At the OFR2 level, VW₂Si₆ (C222) (remark: doubtful: it includes the strain energy of another functional's geometry) shows an enthalpy of formation of -0.3 eV atom⁻¹.
According to PBEsol, Ag₂ScSb (P4/mmm) has a density of states within about 0.2 eV of the Fermi energy of 0.352 states/eV per atom, a ⟨vF⟩ of 5.410 10⁵ m/s, an arithmetic mean of the Voigt and Reuss shear moduli of 35.81 GPa, a modulus of elasticity (Hill average) of 95.03 GPa, a C11 of 137.6 GPa and a C12 of 94.28 GPa.
According to PET-OMAD-S+D3(BJ) (machine-learned potential), GaBrCl₂ (P1) (keeping the InBrCl₂ lattice) (remark: without LO-TO splitting) has a highest-frequency Γ mode without LO–TO splitting of 287 cm⁻¹.
At the r²SCAN+SOC level, Cd₂La₃ (I4/mmm) shows an enthalpy of formation of -0.3 eV atom⁻¹.